compound; space group; functional; B_0 [GPa]
ZrNbCGe; P3̄m1; PET-MAD-S 1.6 (machine-learned potential); 163